crystal	space group	method	net magnetic moment μ [Bohr magnetons per atom]
CsFHgTe	Cmc2_1	r²SCAN+rVV10	0.00
NiS	P4/nmm	r²SCAN+rVV10	0.00
BaS3Sn2	Cm	r²SCAN+rVV10	0.00
PbSr	Cmcm	r²SCAN+rVV10	0.00